Simulation summary

rock-salt ZrC (Fm-3m), +3% uniaxial strain along [110], other dimensions held; PBEsol; average DOS within approximately ±0.2 eV of the Fermi level 0.156 states/eV per atom; average vF 5.391 10⁵ m/s; isotropically averaged Drude plasma energy 3.205 eV; direction-averaged ρλ 30.47 10⁻¹⁶ Ω m²; energy difference ΔE with respect to the unstrained lattice 15.50 meV atom⁻¹; uniaxial tensile stress (negative in compression) 12.62 GPa